Simulation summary

PET-MAD-S 1.6 (machine-learned potential) gives Cu$_7$PtAu (space group Imm2, No. 44) a V/N of 13 Å3/atom.